Simulation summary

At the transition-state theory on r2SCAN+rVV10 level, the reaction Hf-N + NH3 → Hf-NH2 + H-N of one molecule with one Hf-N bond in Hf2Si2O5N2 glass (at one 2.33 Å bond picked as typical, with the attacked Hf bonded to 6 O and 1 N, and the leaving N to 1 Si and 3 Hf at angles of 90°, 101° and 114° to the bond) (remark: not checked against measurements; a learned potential made the glass; other bonds change too; the search is unsure in glasses with a metal; includes the molecule's move from another atom, where it may react more easily; no tunnelling or back reaction) shows a log10 of the rate constant in s⁻¹ (once the molecule is beside the bond, 400 °C) of 3.3 and a log10 of the rate constant in s⁻¹ (once the molecule is beside the bond, 900 °C) of 7.2.
According to r2SCAN molecular dynamics, one impact of a neutral 25 eV Xe atom on monolayer of MoS2 (incident along the normal, on a line that passes 1.44 Å from S at the top and 1.89 Å from S at the top, slab at 0 K) (remark: not checked against measurements; one trajectory, not a mean) has a kinetic energy of the reflected Xe of 7.40 eV, a share of its energy that the reflected Xe keeps of 29.6 %, an exit angle of the reflected Xe (from the normal) of 9 degrees and a scattering angle of the reflected Xe (from its incident direction) of 171 degrees.